C4H6Cl4N2Te (P-1) was studied in r2SCAN+rVV10, where its average volume of carbon atoms by Bader partitioning equals 9.7 Å^3, its average volume of hydrogen atoms by Bader partitioning equals 6.1 Å^3, its average volume of nitrogen atoms by Bader partitioning equals 20.9 Å^3, its average volume of tellurium atoms by Bader partitioning equals 18.0 Å^3 and its average volume of chlorine atoms by Bader partitioning equals 31.9 Å^3.